## Sr2InSbO6 (C2/m, monoclinic)
r2SCAN results
band-gap shift per unit pressure: 67.2 meV/GPa
calculated dE_g/d ln V: -10.3 eV
calculated derivative of the smallest direct gap with respect to ln V: -10.2 eV
bulk modulus −V(∂P/∂V): 153 GPa

## Sr2VF7 (P21/c, monoclinic)
r2SCAN+U results
band-gap shift per unit pressure: 4.9 meV/GPa
calculated dE_g/d ln V: -0.39 eV
calculated derivative of the smallest direct gap with respect to ln V: -0.50 eV
d ln M/d ln V: 0.03
bulk modulus −V(∂P/∂V): 80.4 GPa

## KMnP (P4/nmm, tetragonal)
r2SCAN results
band-gap shift per unit pressure: -47.2 meV/GPa
calculated dE_g/d ln V: 1.40 eV
d ln M/d ln V: 0.20
bulk modulus −V(∂P/∂V): 29.7 GPa

## Sr2Pt3O8 (R-3m, rhombohedral)
r2SCAN results
band-gap shift per unit pressure: -4.1 meV/GPa
calculated dE_g/d ln V: 0.50 eV
calculated derivative of the smallest direct gap with respect to ln V: -0.05 eV
bulk modulus −V(∂P/∂V): 123 GPa

## NASICON-type cesium zirconium phosphate
r2SCAN results
band-gap shift per unit pressure: 60.4 meV/GPa
calculated dE_g/d ln V: -6.56 eV
calculated derivative of the smallest direct gap with respect to ln V: -6.54 eV
bulk modulus −V(∂P/∂V): 109 GPa

## Cs2ZnH4 (Pnma, orthorhombic)
r2SCAN results
band-gap shift per unit pressure: 60.5 meV/GPa
calculated dE_g/d ln V: -0.88 eV
calculated derivative of the smallest direct gap with respect to ln V: -0.99 eV
bulk modulus −V(∂P/∂V): 14.6 GPa

## CrB3 (R-3m, rhombohedral)
r2SCAN results
band-gap shift per unit pressure: -18.9 meV/GPa
calculated dE_g/d ln V: 3.31 eV
calculated derivative of the smallest direct gap with respect to ln V: 2.88 eV
d ln M/d ln V: 3.70
bulk modulus −V(∂P/∂V): 175 GPa

## ZnSc2F8 (C2/m, monoclinic)
r2SCAN results
band-gap shift per unit pressure: -39.0 meV/GPa
calculated dE_g/d ln V: 2.91 eV
calculated derivative of the smallest direct gap with respect to ln V: 1.87 eV
bulk modulus −V(∂P/∂V): 74.6 GPa

## CaFe4(PO4)4 (P1)
r2SCAN+U results
band-gap shift per unit pressure: -58.5 meV/GPa
calculated dE_g/d ln V: 0.79 eV
calculated derivative of the smallest direct gap with respect to ln V: 1.52 eV
d ln M/d ln V: 0.03
bulk modulus −V(∂P/∂V): 13.4 GPa

## lanthanum hypophosphite (P-1, triclinic)
r2SCAN results
band-gap shift per unit pressure: 111 meV/GPa
calculated dE_g/d ln V: -3.28 eV
calculated derivative of the smallest direct gap with respect to ln V: -3.47 eV
bulk modulus −V(∂P/∂V): 29.4 GPa

## Rb2PdTe2 (Immm, orthorhombic)
r2SCAN+rVV10 results
band-gap shift per unit pressure: -22.6 meV/GPa
calculated dE_g/d ln V: 0.56 eV
calculated derivative of the smallest direct gap with respect to ln V: -0.92 eV
bulk modulus −V(∂P/∂V): 25.0 GPa

## Au2SnF8 (P-1, triclinic)
r2SCAN+rVV10 results
band-gap shift per unit pressure: 8.5 meV/GPa
calculated dE_g/d ln V: -0.28 eV
calculated derivative of the smallest direct gap with respect to ln V: -0.12 eV
bulk modulus −V(∂P/∂V): 33.2 GPa